Calculated properties

Q: What does DFT (LDA) give for the (0 1 0) face of Pt$_2$AuAg in No. 12 (5.6 Å film) (remark: doubtful: it includes the strain energy of another functional's geometry)?
A: The surface energy is 2.26 J/m².

Task: estimate the DFT-PBEsol result for the (0 0 1) face of platinum diarsenide in No. 12 (22.1 Å film).
Answer: surface energy 0.84 J/m²

Task: estimate the PET-OMat-S (machine-learned potential) result for the (11$\bar{2}$0) face of nickel trialuminide in No. 166 (5.7 Å film).
Answer: surface energy 1.21 J/m²

Q: What does DFT-PBEsol give for the (10$\bar{1}$0) face of MgLiP in No. 189 (22.7 Å film) (remark: doubtful: it includes the strain energy of another functional's geometry)?
A: The surface energy is 1.09 J/m².

Task: estimate the DFT-r2SCAN result for the (10$\bar{1}$0) face of hexagonal nickel(II) selenide (15.8 Å film).
Answer: surface energy 0.54 J/m²

Task: estimate the MACE-MPA-0 (machine-learned potential) result for the (0 0 1) face of monoclinic hafnium dioxide (13.2 Å film).
Answer: surface energy 1.24 J/m²

Task: estimate the PET-OMat-S (machine-learned potential) result for the (0001) face of beta-germanium(IV) nitride (4.7 Å film).
Answer: surface energy 2.00 J/m²

Task: estimate the DFT-PBE result for the (11$\bar{2}$0) face of GaAlPSb in No. 160 (6.1 Å film) (remark: doubtful: it includes the strain energy of another functional's geometry).
Answer: surface energy 0.57 J/m²

Q: What does DFT-PBEsol give for the (11-20) surface of NiAs-type VP in P63/mmc (12.4 Å film)?
A: The surface energy is 2.27 J/m².

Q: What does DFT-PBE give for the (100) surface of orthorhombic ZnSiN2 in Pna21 (13.1 Å film) (remark: doubtful: it includes the strain energy of another functional's geometry)?
A: The surface energy is 1.89 J/m².

Q: What does DFT (LDA) give for the (1 0 0) face of Sc$_2$Ni$_2$Sn in No. 127 (3.5 Å film)?
A: The surface energy is 1.73 J/m².

Q: What does AM05 give for the (100) surface of Pt3In5Ga in I-4m2 (9.1 Å film) (remark: doubtful: it includes the strain energy of another functional's geometry)?
A: The surface energy is 0.99 J/m².

Task: estimate the PET-MAD-S 1.6 (machine-learned potential) result for the (10$\bar{1}$0) face of ZrNbC$_2$ in No. 166 (4.6 Å film).
Answer: surface energy 3.73 J/m²

Task: estimate the PET-MAD-S 1.6 (machine-learned potential) result for the (0 0 1) face of Ta$_2$TiC$_3$ in No. 71 (9.3 Å film).
Answer: surface energy 3.87 J/m²

Task: estimate the PET-OMat-S (machine-learned potential) result for the (0 0 1) face of rock-salt hafnium monocarbide in No. 225 (20.9 Å film).
Answer: surface energy 1.72 J/m²
As measured, HfC (phase not stated) has a mean surface energy of 1.825 J/m² (1773 K, multiphase equilibrium).

Task: estimate the MACE-MPA-0 (machine-learned potential) result for the (0 0 1) face of aluminium tantalate in No. 12 (6.2 Å film).
Answer: surface energy 0.74 J/m²

Q: What does PBE+rVV10L give for the (1 1 0) face of face-centered cubic palladium (8.2 Å film) (remark: doubtful: it includes the strain energy of another functional's geometry)?
A: The surface energy is 1.99 J/m².
Experiment gives Pd (fcc, Fm-3m) a mean surface energy of 2.1 J/m².

Task: estimate the SevenNet-0 (machine-learned potential) result for the (1 1 0) face of CsBrF in No. 139 (9.1 Å film).
Answer: surface energy 0.08 J/m²

Q: What does CHGNet 0.3.0 (machine-learned potential) give for the (0 1 0) face of TiGeSi in No. 43 (4.3 Å film)?
A: The surface energy is 0.92 J/m².

Q: What does SevenNet-l3i5 (machine-learned potential) give for the (010) surface of Ga2Al3 in C2/m (8.8 Å film)?
A: The surface energy is 0.52 J/m².

Task: estimate the PET-OMat-S (machine-learned potential) result for the (1 1 1) face of bcc gold (3.7 Å film).
Answer: surface energy 0.98 J/m²
In the lab, Au (Fm-3m) shows a mean surface energy of 1.39 J/m² (polycrystal).

Q: What does DFT-PBEsol give for the (0 1 0) face of Pt$_3$S$_2$Se$_4$ in No. 12 (11.1 Å film)?
A: The surface energy is 1.24 J/m².

Task: estimate the DFT-PBEsol result for the (0 0 1) face of cubic niobium(IV) carbide (6.7 Å film).
Answer: surface energy 1.71 J/m²
Experiment gives NbC (Fm-3m) a mean surface energy of 2.35 J/m².

Task: estimate the DFT (LDA) result for the (11$\bar{2}$0) face of AlB2-type niobium diboride (9.3 Å film) (remark: doubtful: it includes the strain energy of another functional's geometry).
Answer: surface energy 3.19 J/m²